Within r2SCAN with HSE06 band edges, interstitial H in Sm2Ti2O5S2 (I4/mmm) (in the growth that favours it most) (remark: further charges may be stable) is found to have a formation energy with Fermi level at valence band top (charge +1) of -0.07 eV.
Within r2SCAN with HSE06 band edges, interstitial Pd in ZrO2 (P42/nmc) (in the growth that favours it most) (remark: further charges may be stable) is found to have a formation energy with Fermi level at valence band top (charge +2) of -0.83 eV.
A substitutional Cr impurity at the W site in YWN3 (C2/c, monoclinic) (in the growth that favours it most) was studied in r2SCAN with HSE06 band edges, where its formation energy with Fermi level at valence band top (charge 0) equals 1.99 eV, its formation energy with Fermi level at valence band top (charge -1) equals 4.30 eV and its formation energy with Fermi level at valence band top (charge -2) equals 7.08 eV.